Simulation summary

* a-InGaZnO₄ obtained at a quenching rate of 3 K ps⁻¹, In atom (neighbours O at 2.08, 2.22, 2.29, 2.38 and 2.39 Å; H at 1.79 Å; nearest metal Ga at 3.02 Å; 1.79 Å from the defect) at interstitial H (charge -1; as H on metal; nearest metals In at 1.8 Å, Ga at 2.1 Å, Ga at 2.6 Å, Ga at 2.8 Å and Ga at 2.8 Å): r2SCAN (remark: not checked against measurements; a learned potential made the glass; usually not the lowest form at this charge; includes a lasting rearrangement of the glass; without the cell's charged background, about 0.2 eV higher per unit of positive charge; with the core hole its sign may differ) In 1s XPS binding energy shift (initial-state approximation) referenced to the mean of all In sites in the defect-free film 0.29 eV, initial-state In 1s core-level binding energy shift relative to the same atom in the defect-free structure -0.27 eV
* H-transfer step from adsorbed CHC to the Ru(101̄5) surface, CHC* → C2* + H*: RPBE//rev-vdW-DF2 energy barrier for the surface reaction from the adsorbed initial state 0.81 eV
* CaCu₂Ge₂ (I4/mmm, #139): RPBE (remark: not checked against measurements) total EPC strength λ 0.331, electron–phonon transport coupling parameter λtr for current along a 0.333, transport electron-phonon coupling constant λtr along c 0.313, ω_log 12.8 meV
* TiCp2Cl2 adsorbed on α-cristobalite SiO2(101) with 4.9 single silanols per nm², coverage 0.61 per nm², intact: r2SCAN+rVV10 (remark: this method missed its lab check) adsorption energy E_ads (negative = exothermic) -0.95 eV
* HfO₂ (Pca2₁, #29), Ti incorporated on the Hf sublattice adjacent to an O interstitial, ground-state configuration in each charge state: r2SCAN (remark: not checked against measurements) lowest principal elastic dipole moment at charge 0 (positive sign: defect expands the lattice) 0.7 eV, intermediate principal elastic dipole component, charge 0 (sign convention: positive = expansive) 5.8 eV, largest eigenvalue of the defect force-dipole tensor at charge 0 (positive when the defect expands the lattice) 9.7 eV
* gaseous Ru(CO)3(py)⁻, doublet, anion of: tricarbonyl(pyridine)ruthenium: ωB97X-D3(BJ) ZPE 3.077 eV
* CH₃CCCCH₃ on Al/Rh-terminated RhAl(110): rev-vdW-DF2 d_min(C–Al), adsorbate C to surface Al 2.05 Å, d_min(C–Rh), adsorbate C to surface Rh 2.13 Å, maximum C-C bond length within the adsorbate 1.52 Å
* gaseous SO(OH), name: hydroxooxosulfur: ωB97M-V//ωB97X-D3(BJ) energy of the relaxed cation relative to the cation at the neutral geometry -0.42 eV, energy change on structural relaxation of the anion after vertical electron attachment -0.45 eV
* NiAl (Pm3̄m, #221), W on Ni's site at the antiphase boundary on (110), R = 1/2[11̄1], after in-plane sliding away from the ideal structure: RPBE on r2SCAN geometries (remark: not checked against measurements) E_seg at the site nearest the fault plane, negative for binding -0.165 eV
* bare TiSi₂ (C54) (001), HfCl4 adsorbed on a full inhibitor layer of bis(dimethylamino)dimethylsilane (bound by SiMe2(NMe2)2 → SiC4H12N* + C2H6N*; 1.3 per nm²), 1.57 nm² supercell: r2SCAN+rVV10 (remark: it binds more strongly between the inhibitors; the slab has a lower form) smallest separation between an Hf atom of the molecule and an C atom of an inhibitor 2.64 Å, closest Cl···Ti contact, Cl of the molecule to Ti of the surface 2.71 Å, h(Hf) of the precursor above the uppermost heavy atom of the unperturbed layer 1.5 Å
* gaseous WH2F4⁺, doublet, rearranged, cation of: tetrafluorodihydridotungsten: ωB97X-D3(BJ) unpaired spin population on each hydrogen from Hirshfeld analysis 0.01, lowest Hirshfeld spin population on a single F atom 0.03, maximum Hirshfeld Nα − Nβ on one F atom 0.09
* NH₂/NH₃-terminated AlN(0001) (3:1, one adsorbate on each top Al atom), C atom (in CHF2; bonded to H and 2 F, and to N of the surface) of reacted CF2 (turned into CHF2 (with H from the slab, on N)), surface concentration Γ = 1.00 nm⁻²: HSE06 ΔSCF on r2SCAN+rVV10 geometries (remark: not checked against measurements; the slab has an unscreened polarization field; other products may be lower) ΔEB(C 1s) relative to C bound to 2 F in CF₂(g) -4.58 eV
* gas-phase dissociative electron attachment e⁻ + InCl2(NEtMe) → InCl(NEtMe)⁻ + Cl: PBE0-D3(BJ)//ωB97X-D3(BJ) (remark: not checked against measurements) 0 K thermochemical threshold energy 1.22 eV
* gas-phase dissociation Ti(CF3)(OMe)3 → Ti(OMe)3 + CF3: B2GP-PLYP-D3(BJ)//ωB97X-D3(BJ) (remark: not checked against measurements) D_0 2.70 eV
* the gas-phase dissociative ionization e⁻ + IrO2(OH)2 → IrO2(OH)⁺ + OH + 2 e⁻: ωB97M-V//ωB97X-D3(BJ) (remark: not checked against measurements) 0 K thermochemical threshold energy 11.96 eV
* a free-standing (001) film of 6 cation layers cut from polar orthorhombic (Pca21) ZrO2, polar axis c, with 2 NH3 taken up on each face per 27 Å² cell, faces named by its polarization as cut: r2SCAN+rVV10 (remark: not checked against measurements; the film left that phase as it relaxed, and what it became depends on the search) average bond length of NH₂ coordinated to 2 cations on the negatively polarized surface 2.21 Å, avg. Bader partial charge of NH₂ (bound to 2 cations, negative polar surface) -0.58 e, d_avg(NH₃–cation) for 1-coordinate NH₃ at the negative polar surface 2.34 Å, mean atoms-in-molecules (AIM) charge of NH₃ linked to 1 cation on the negatively poled face 0.04 e, ⟨dM–O⟩ for μ_2-O at the negative polar surface 1.99 Å, average Bader charge of O bonded to 2 cations at the negative polar face -1.26 e